Simulation summary

formula  space group  system  theory  substitution energy [eV]
GaIn2Sb3  P3m1  Pb at the In position (Pb_In) (site 1 of 2), site fraction 1/8  PBEsol  0.87